Computed values

## YMgAlSe4 (Imma), Mg on Y's site, in the growth that favours it most
r2SCAN+rVV10 with HSE06 band edges results
remark: further charges may be stable
defect formation energy of the 0 charge state for EF at the valence band edge: 0.81 eV
defect formation energy of the -1 charge state for EF at the valence band edge: 1.22 eV

## BaSb2Zn2(100) surface (Pnma), outermost layer Ba, subsurface Sb
r2SCAN+rVV10 results
mean of the two principal surface stresses (tension positive): 0.0 N/m

## aluminum nitride, Si–Mg defect pair (Si_Al–Mg_Al)
DFT (r2SCAN) results
lowest total energy found for defects 4.37 Å apart minus that of the nearest pair in the 0 charge state: 0.25 eV

## Ca3Li2N6(131) surface (Pmma), outermost layer 2 Li, subsurface 2 Ca
DFT (r2SCAN) results
WF: 2.50 eV

## gallium phosphide, Te–S defect pair (Te_P–S_P)
hybrid DFT (HSE06) results
metastable transition level ε(2+/1+) measured from the VBM: 1.92 eV
metastable transition level ε(2+/1+) measured down from the CBM: 0.32 eV

## Sc4Ir2Cu (R-3m), (01-12) surface, ending in half a plane of Cu over 2 Sc
DFT (r2SCAN) results
Δz of surface Cu (positive away from the slab center): -0.40 Å

## Ge2SSe (P2_1/m), vacant Ge site, Wyckoff position 2e (0.11, 0.25, 0.37), at the chemical potential limit most favorable to the defect
r2SCAN+rVV10 with HSE06 band edges results
defect formation energy of the +2 charge state for EF at the valence band edge: 1.66 eV
defect formation energy of the 0 charge state for EF at the valence band edge: 1.47 eV
defect formation energy of the -1 charge state for EF at the valence band edge: 1.61 eV
defect formation energy of the -2 charge state for EF at the valence band edge: 1.84 eV

## barium metaniobate(010) surface (Pbam), outermost layer half a layer of Ba, subsurface O, from the bulk band edges
hybrid DFT (HSE06) results
electron affinity χ: 2.48 eV

## cation-ordered rock-salt lithium orthoniobate, F-for-O substitution, on the 24g position, fractional coordinates 0.12, 0.12, 0.64
r2SCAN with HSE06 band edges results
FWHM at 300 K of the luminescence from hole capture by a centre of charge 0: 0.72 eV

## Al2Cu2SeTe3 (C2), vacant Cu site, at the chemical potential limit most favorable to the defect
r2SCAN+rVV10 with HSE06 band edges results
defect formation energy of the 0 charge state for EF at the valence band edge: 0.70 eV
defect formation energy of the -1 charge state for EF at the valence band edge: 0.76 eV

## hexagonal La2O3 (P-3m1), Ge on La's site next to N on O's site
PBE0 results
metastable transition level ε(4+/3+) measured from the VBM: 1.92 eV

## 4H-silicon carbide, vacant Si site paired with a vanadium-for-Si substitution
hybrid DFT (HSE06) results
remark: V_Si–v_Si(-4) may not be converged; V_Si–v_Si can rearrange into a lower defect
net magnetic moment of the defect with charge -4: 1 Bohr magnetons

## P2S8Zn3 (P-4n2), neutral vacant P site, P-rich conditions
DFT (r2SCAN) results
remark: ends as S on P's site beside a vacancy of S
E_form: 3.29 eV

## N3NbSr2 (C2/c), vacant N site, 8f (0.17, 0.34, 0.37)
hybrid DFT (HSE06) results
remark: further charges may be stable
transition level ε(2+/1+) measured from the VBM: 1.05 eV
transition level ε(2+/1+) measured down from the CBM: 2.31 eV
transition level ε(1+/0) measured from the VBM: 2.52 eV
transition level ε(1+/0) measured down from the CBM: 0.84 eV
transition level ε(0/1-) measured from the VBM: 3.05 eV
transition level ε(0/1-) measured down from the CBM: 0.31 eV

## Al3InP4 (P-43m), P self-interstitial
r2SCAN with HSE06 band edges results
remark: further charges may be stable
transition level ε(3+/1+) measured from the VBM: 0.02 eV
transition level ε(3+/1+) measured down from the CBM: 2.39 eV
transition level ε(1+/1-) measured from the VBM: 1.57 eV
transition level ε(1+/1-) measured down from the CBM: 0.84 eV

## Ga2SiTe (I-42d), neutral vacant Te site, Te-rich conditions
r2SCAN+rVV10 results
formation energy of the unrelaxed defect: 3.72 eV
total moment difference (final − initial): 0.0 Bohr magnetons

## Ba2ZnSi2O7 (C2/c), (010) surface, ending in 2 Ba over 2 O, from the bulk band edges
hybrid DFT (HSE06) results
E_vac − E_VBM: 4.74 eV

## Na3O3Sb (I-43m), Cr-for-Sb substitution
hybrid DFT (HSE06) results
transition level ε(1+/0) measured from the VBM: 0.98 eV
transition level ε(1+/0) measured down from the CBM: 3.11 eV
transition level ε(0/1-) measured from the VBM: 3.36 eV
transition level ε(0/1-) measured down from the CBM: 0.73 eV

## zinc oxide, vacancy–Li defect pair (Va_O–Li_Zn)
hybrid DFT (HSE06) results
remark: Li_Zn probably holds its hole too weakly here
association energy (EF at midgap, positive if bound): 1.39 eV
association energy (EF at the CBM, positive if bound): 0.21 eV

## CsMo2O8Y(101) surface (P2/c), outermost layer O, subsurface O and 2 O, from the bulk band edges
hybrid DFT (HSE06) results
electron affinity χ: 3.58 eV

## La6MoO12(0001) surface (R-3), outermost layer 3 O, subsurface 3 O and 3 La
DFT (r2SCAN) results
Δz of surface O (positive away from the slab center): -0.14 Å

## CsAg5Te3 (P42/mnm), I on Te's site, site 4f at 0.4 0.4 0
hybrid DFT (HSE06) results
transition level ε(1+/0) measured from the VBM: 0.51 eV
transition level ε(1+/0) measured down from the CBM: 0.01 eV

## S4Sc2Sr (Pnma), S self-interstitial
r2SCAN with HSE06 band edges results
remark: further charges may be stable
ZPL for capture of a valence-band hole (initial charge state -2): 1.84 eV
structural relaxation energy after a defect of charge -2 captures a hole: 0.89 eV
average phonon energy for hole capture in charge state -2: 28 meV
Huang–Rhys factor S (lower bound, hole capture, q = -2): 31.4
ΔEb (classical, nonradiative hole capture, q = -2): 0.25 eV
vertical emission energy for radiative hole capture by the -2 state: 0.95 eV

## CInTi2 MAX phase(0001) surface, outermost layer Ti, subsurface C
DFT (r2SCAN) results
WF: 4.68 eV